- clean (111) surface of iridium, C atom (in C5H7CuO2; bonded to H and 2 C) of the adsorbed product of the step Cu(acac)2 → Cu(acac)* + acac*, adsorbate coverage of 0.98 per nm²: RPBE ΔSCF on r²SCAN+rVV10 geometries (remark: not checked against measurements; the product may have lower forms; the hole is probably overscreened in this small cell; a charge-transfer final state, so the main line may lie higher) EB(C 1s) + Φ(adsorbate-free surface) − EB(C 1s of C bonded to 4 H in gas-phase CH₄) -1.57 eV
- Re on Ni's site in amorphous Ni60Nb40, mean over sites: RPBE on r²SCAN geometries (remark: not checked against measurements; a learned potential made the glass; only 2 sites gave a value) E_sub (vs. bulk Re and bulk Ni) 0.73 eV
- zinc-blende InP [F4̄3m, No. 216], Mg–Si defect pair (MgIn–SiIn), ground-state configuration in each charge state: HSE relaxation volume in charge state 0 -19.9 Å3, (dE_f/dε_∥)_min over orientations, (001) biaxial strain, tension positive, q = 0 70 meV/%, max. slope of formation energy vs. (001) biaxial tensile strain across orientational variants of the defect, charge 0 84 meV/%, dE_f/dε for uniaxial stress ∥ [110] (ε > 0 in tension, q = 0, min. over orientations) 31 meV/%, strain derivative of the defect formation energy for uniaxial stress along [110] (tensile strain positive), charge state 0, maximum over defect orientations 42 meV/%
- tetragonal MoSi₂ [I4/mmm, No. 139], solute Ir atoms, rich limits from the elemental reference phases or the onset of spontaneous vacancy formation, neglecting secondary compound phases: RPBE on r²SCAN geometries (remark: not checked against measurements; may not be converged with the cell's size; this route is in doubt) equilibrium interstitial diffusion activation energy Q in the Mo-rich limit, measured from its lowest-energy site 5.97 eV, equilibrium interstitial diffusion activation energy Q in the Si-rich limit, measured from its lowest-energy site 7.36 eV
- neutral hydrolysis of the Zr–N bond of Zr(OH)₃-NHZr(OH)₃ (a model cluster for the oxidized zirconium nitride surface) in water, pure-water hydrolysis, 3 explicit water molecules added: ωB97M-V/C-PCM//B3LYP-D4 (remark: this method missed its lab check; rough, as its top isn't a saddle; the metal has fewer neighbors than in many solids, so may react far more easily than its film; the metal may hold too few waters; ωB97M-V's barriers on metals are below measured ones; forms with a further bridge, which can be much lower, were left out) Gibbs free energy barrier at 25 °C (largest rise from the reactants or any preceding minimum) 67.5 kJ mol⁻¹, log10 of the Eyring rate constant per bond (s⁻¹) in pure water at 25 °C 1.0
- cubic Ta [Im3̄m, No. 229], diffusion of interstitial Rh: optB86b-vdW on r²SCAN geometries (remark: not checked against measurements; activation energies built on it missed their lab check) migration energy along [010] 0.07 eV, migration energy for three-dimensional diffusion 0.07 eV
- alpha-Al2O3 [R-3c], Ca on Al's site next to interstitial Cu, charge -1, spin 1/2, about C3 symmetry, nucleus: O with 4 Al at 1.80 to 2.00 Å, 4.42 Å from the atom with the most spin, mean of 3 alike: PBEsol on HSE06 geometries (remark: this charge is never the stable one) ¹⁷O A_iso -18.2 MHz, anisotropic part b of the ¹⁷O hyperfine interaction (A∥ = a_iso + 2b) -0.57 MHz, Voronoi atomic spin population ρ 0.006 electrons
- subsurface O interstitial in Cu(100), 3 O adatoms per cell (5.1 nm⁻²), the most weakly bound one moved to its preferred subsurface site no deeper than 2.15 Å while the rest remain adsorbed: rev-vdW-DF2 maximum displacement d_max of any host atom in response to all O in the supercell 1.08 Å, host-lattice strain energy per cell due to all O atoms 1.44 eV
- (101) face of alpha-cristobalite SiO₂ carrying 4.9 hydroxyls per square nanometre as single silanols, surface O atom (bonded to Si, and to Mo of the adsorbate; 0.4 Å below the adsorbate-free surface's top heavy atom) beside the adsorbed product of the step O-H* + Mo(NMe2)4 → O-Mo(NMe2)3* + HNMe2, adsorbate coverage of 0.61 per nm²: r²SCAN+rVV10 (remark: the product may have lower forms) interatomic distance between bonded O and Si atoms 1.60 Å, O–Mo bond length to the adsorbate 1.92 Å
- 2H-AlN, B–S defect pair (BAl–SN), charge 0, spin 1/2, about Cs symmetry, nucleus: Al with 4 N at 1.88 to 1.92 Å, 2.49 Å from the atom with the most spin, mean of 2 alike: HSE (remark: this charge is never the stable one; the isotropic part lacks core polarization) smallest-magnitude principal component of A(²⁷Al) 0.77 MHz, aluminum-27 A-tensor principal value ranked second by magnitude -15.4 MHz, largest-magnitude principal value of the ²⁷Al hyperfine tensor -15.7 MHz
- gallium vacancy near the interface of Al₂O₃ with the As-terminated (001) surface of In₀.₅Ga₀.₅As, 2.4 Å deep in In₀.₅Ga₀.₅As, measured from interface 1 (upper As-terminated (001) face of In₀.₅Ga₀.₅As against Al₂O₃), 4 As neighbours: HISS (remark: one site in one model; the defect moves or rebonds away from this site; includes a wider rearrangement of the stack; not converged with the cell's size; a lower state of another sort isn't counted; the same calculation in HSE06 missed its lab check) effective correlation energy U_eff at charge state 0 -1.25 eV
- the aqueous cleavage of the Si-N bond of Si(OH)3-NHSi(NH2)3 (a cluster model of silicon nitride) by HF2⁻, 3 further explicit waters, etchant at 1 mol/L, associative path: B3LYP-D4/C-PCM (remark: this method missed its lab check; ωB97M-V's Si-N barriers are far below those from measured etch rates) free energy difference at 25 °C between the two points that fix the ωB97M-V barrier (upper minus lower) 73.5 kJ mol⁻¹
- bixbyite In₂O₃ [Ia3̄, No. 206], Hf–O defect pair (Hf(In)–Oᵢ), charge 0, spin 1/2, on the In site with 6 O at a mean 2.19 Å, about C1 symmetry, nucleus: In with 6 O at 2.13 to 2.27 Å, 3.11 Å from the atom with the most spin: r²SCAN on HSE06 geometries (remark: this charge is never the stable one) quadrupolar coupling constant CQ of ¹¹⁵In 164 MHz, Voronoi atomic spin population ρ -0.003 electrons
- gas-phase reaction WF6(NH3) → WF6 + NH3: ωB97M-V//PBE0-D3(BJ) (remark: this method missed its lab check) ΔrG (298 K, 1 bar) 5 kJ mol⁻¹, ΔrG (500 K, 1 bar) -25 kJ mol⁻¹
- amorphous InGaZnO_x (In/Ga/Zn molar ratio 3/1/1), In atom (bonded to 6 O; 3.94 Å from the defect) at an O vacancy with one H 4.0 Å away (charge -1; as H on metal; the missing O was bonded to 2 In and 2 Zn; the metals nearest to the vacant site are Ga at 1.6 Å, In at 1.6 Å, Zn at 2.1 Å, Ga at 3.2 Å and Zn at 3.4 Å): r²SCAN (remark: such values missed their lab check, which had only other elements; a learned potential made the glass; it may ionize in a larger cell; metals trap two of the electrons, and in HSE06 such forms are almost never as stable as charge +1) quadrupole coupling constant C_Q of ¹¹⁵In -125 MHz, electric field gradient asymmetry parameter 0.77
- bare GaAs(110), surface Ga atom (bonded to 3 As, and to N of the adsorbate; 0.4 Å below the adsorbate-free surface's top heavy atom) beside the adsorbed product of the step N2H4 → NHNH2* + H* (N2H4 dissociates at a bond to H), coverage 0.74 per nm²: PBEsol ΔSCF on r²SCAN+rVV10 geometries (remark: its lab check passed, but had no case like this; the product may have lower forms) gallium 2p3/2 core-electron binding energy shift (ΔCEBE) from the same level in the substrate 0.31 eV